Calculated properties

Crystal	System	Method	Remark	Binding energy (positive if bound) relative to 3 separate atoms of interstitial H 7.9 Å into the Si (Fermi level at the CBM of Si) [eV]
Si vacancy containing 3 H atoms close to the interface between HfO₂ and the underlying Si(001)	3.1 Å below the upper HfO₂/Si(001) interface (interface 1), in the Si	r2SCAN meta-GGA	one site in one model; includes a wider rearrangement of the stack; not checked against measurements	6.10